Computed values

We ran HSE06 hybrid DFT on RuSbO4 [#14] and found that its calculated VBM–CBM gap is 2.04 eV. We ran r2SCAN meta-GGA on Ti2RhPdGa2 [P-6m2] and found that its rigidity modulus is 49.0 GPa, its Young's modulus (Y) is 134 GPa, its Poisson coefficient is 0.37, its mass density is 8.35 g/cm^3, its incompressibility K is 163 GPa and its A_U is 1.6.